First-principles data

DFT (PBEsol) gives BaTa2Se3S3 (Cm) (remark: doubtful: the cell and its end members may not have kept one structure) a ΔE_mix vs. C2/m BaTa₂S₆ and C2/m BaTa₂Se₆ of -13.57 meV per atom.
r2SCAN meta-GGA predicts that Ta₂BaSe₂S₄ (Cm, monoclinic) (remark: doubtful: the cell and its end members may not have kept one structure) has a ΔE_mix vs. C2/m BaTa₂S₆ and C2/m BaTa₂Se₆ of -9.683 meV per atom.